DFT results

With r²SCAN+D3(BJ), we obtain for Cd substituting for Ta in 2H-TaS2 in P63/mmc (1 in 8) a unit-cell parameter a of 3.355 angstrom, a unit-cell parameter c of 12.15 angstrom, an average nearest-neighbor distance at the 6-coordinate dopant site of 2.617 angstrom and a volume change per atom of 2.555 %.